free-standing (100) slab of tetragonal (P42/nmc) HfO<sub>2</sub> with 8 cation layers, hkl in the 3.6 × 3.6 × 5.2 Å cell setting, 3 H<sub>2</sub>O/37 Å² adsorbed on each face / r2SCAN+rVV10 (remark: not checked against measurements; it may have no barrier to the lower form; only metastable) / average Bader charge of surface H<sub>2</sub>O not bonded to any cation 0.00 e / avg. M–H<sub>2</sub>O bond length (surface H<sub>2</sub>O, bound to 1 cation) 2.24 angstrom / mean Bader charge of surface μ_1-H<sub>2</sub>O 0.01 e